Simulation summary

indium gallium arsenide InGa2As3 [I-4m2] by GFN1-xTB (tight binding) => V/N 24.6 Å³/atom